{"formula": "K3NbO(HF2)F5", "sg": "C2/c", "xc": "r2SCAN", "percent change of axes for 1 percent of volume (a)": 0.20, "percent change of axes for 1 percent of volume (b)": 0.44, "percent change of axes for 1 percent of volume (c)": 0.36}
{"formula": "calcium carbide (CaC6)", "sg": "R-3m", "case": "hole-type charge carriers", "xc": "HSE06 + spin-orbit coupling", "Seebeck coefficient at 600 K (doping 1e+18 per cm³) [μV/K]": -3, "Seebeck coefficient at 600 K (doping 1e+19 per cm³) [μV/K]": -3, "Seebeck coefficient at 600 K (doping 1e+20 per cm³) [μV/K]": -3, "Seebeck coefficient at 600 K (doping 1e+21 per cm³) [μV/K]": -3}